Simulation summary

Calculations on MoWSi4(100) (C2/m, #12) (d_slab = 7.9 Å) with GGA-PBEsol yield a density of states N(E) averaged over approximately E_F ± 0.2 eV of 0.555 states/eV per atom.
As measured, bulk GeSe2 (amorphous) has an optical gap of 2.2 eV (optical absorption). Calculations on a 2D form of GeSe2 (P-3m1, #164) (4 ML) with SCAN yield a theoretical band gap of 0.0 eV.
With vdW-DF, we obtain for CrMoN2 (P3m1) (remark: doubtful) a formation enthalpy of -0.6 eV/atom.
With GGA-PBEsol, we obtain for Ag8O3F (P-3m1) a mean atomic volume of 14 Å3/atom.